With r²SCAN with half a core hole, we obtain for an O atom (neighbours Zn at 1.96 Å (which has 4 O), In at 2.10 Å (6 O), In at 2.11 Å (6 O), Zn at 2.25 Å (5 O)) in non-crystalline InGaZnO4 (quenched, defect-free, sample ID 8, 1 eV broadening applied, energy calibrant: measured ZnO peak) (remark: such values missed their lab check; a learned potential made the glass) an onset of the O K-edge absorption (where the cross-section reaches 0.25 Mb) of 531.39 eV, a centroid of the O K-edge absorption (over 528 to 548 eV) of 538.95 eV, a peak energy of the O K-edge absorption (1st of 4 peaks) of 533.5 eV, a peak energy of the O K-edge absorption (2nd of 4 peaks) of 538.6 eV, a peak energy of the O K-edge absorption (3rd of 4 peaks) of 541.7 eV and a peak energy of the O K-edge absorption (4th of 4 peaks) of 545.8 eV.